Calculated properties

DFT (r2SCAN) gives V5Mo4 (I4/mmm) a plasma frequency of 6.50 eV, a root-mean-square Fermi velocity of 5.14 ×10⁵ m/s, a ρλ of 6.48 ×10⁻¹⁶ Ω m², a plasma frequency along the direction where it is lowest of 6.19 eV, a maximum plasma frequency of 7.09 eV and a resistivity scaling figure of merit ρλ for the best axis of 5.52 ×10⁻¹⁶ Ω m².
r²SCAN+rVV10 gives LaHgTc2O8 (P-3m1) a plasma frequency of 1.09 eV, a root-mean-square Fermi velocity of 1.52 ×10⁵ m/s, a ρλ of 67.0 ×10⁻¹⁶ Ω m², a plasma frequency along the direction where it is lowest of 0.71 eV, a maximum plasma frequency of 1.24 eV and a resistivity scaling figure of merit ρλ for the best axis of 55.6 ×10⁻¹⁶ Ω m².
DFT (r2SCAN) predicts that PaCoAu (Cmcm) has a plasma frequency of 4.04 eV, a root-mean-square Fermi velocity of 4.00 ×10⁵ m/s, a ρλ of 12.7 ×10⁻¹⁶ Ω m², a plasma frequency along the direction where it is lowest of 1.90 eV, a maximum plasma frequency of 5.04 eV and a resistivity scaling figure of merit ρλ for the best axis of 8.31 ×10⁻¹⁶ Ω m².
DFT (r2SCAN) predicts that Ca2Zn3Al5 (P-4m2) has a plasma frequency of 4.70 eV, a root-mean-square Fermi velocity of 7.61 ×10⁵ m/s, a ρλ of 18.3 ×10⁻¹⁶ Ω m², a plasma frequency along the direction where it is lowest of 2.46 eV, a maximum plasma frequency of 5.49 eV and a resistivity scaling figure of merit ρλ for the best axis of 13.8 ×10⁻¹⁶ Ω m².